| compound | space group | system | functional | lowest optical phonon at the zone centre (negative if imaginary) [cm⁻¹] |
|---|---|---|---|---|
| monoclinic Mg2LiAlSe4 | Cm, no. 8 | - | MACE-MPA-0 (machine-learned potential) | 51.10 |
| ThCr2Si2-type SrCo2Si2 | I4/mmm | - | SevenNet-l3i5 (machine-learned potential) | 133.0 |
| 2H-chromium disulfide | - | under +5.4% shear between [11-20] and [0001] | LDA | 14.25 |
| hexagonal LuCuSi | P63mc, no. 186 | biaxial ε∥ = +2%, (0001) plane | PBEsol | 103.2 |